Q: What does r2SCAN+D3(BJ) give for ordered WS<sub>1.5</sub>Se<sub>0.5</sub> (#164) (P-3m1 ordering, 20% unlike pairs)?
A: The enthalpy of formation is -0.88 eV/atom.

Q: What does PBE+D3(BJ) give for NbWMo2Se8 (Imm2) (+1.5% biaxial strain in the (010) plane) (remark: doubtful)?
A: The DOS near E<sub>F</sub> (about ±0.4 eV) is 0.255 states/eV per atom.

Q: What does DFT-r2SCAN give for Ti<sub>3</sub>MoSi<sub>3</sub>Ge (#6)?
A: The DOS near E<sub>F</sub> (about ±0.2 eV) is 0.504 states/eV per atom.

Task: estimate the DFT-PBEsol result for SrAl<sub>2</sub>ZrO<sub>6</sub> (#121).
Answer: reciprocal of the direction-averaged inverse hole effective mass 0.986 mₑ

Task: estimate the DFT-PBEsol result for ZrGeO<sub>4</sub> (#65).
Answer: polycrystalline transverse sound velocity 4.347 km/s and θ<sub>D</sub>^el 646.5 K

Q: What does BLYP give for LiPd<sub>2</sub>Sn (#225)?
A: The DOS near E<sub>F</sub> (about ±0.2 eV) is 0.425 states/eV per atom, the ⟨v<sub>F</sub>⟩ is 8.306 10⁵ m/s, the isotropic shear modulus μ (Hill approximation) is 16.99 GPa, the VRH Young's modulus is 47.90 GPa, the C<sub>11</sub> is 93.55 GPa and the C<sub>12</sub> is 85.12 GPa.

Q: What does SevenNet-l3i5 (machine-learned potential) give for SnSi<sub>2</sub>Ge<sub>3</sub> (#156) (uniaxially strained by -1% along [0001])?
A: The lowest zone-center optical phonon frequency (negative if imaginary) is 53.69 cm⁻¹.

Task: estimate the r2SCAN+rVV10 result for Ti<sub>2</sub>CrCN<sub>2</sub> (#164).
Answer: DOS near E<sub>F</sub> (about ±0.2 eV) 0.253 states/eV per atom, spin polarization near E<sub>F</sub> -12.10 % and highest spin magnetic moment among all atomic sites 2.606 Bohr magnetons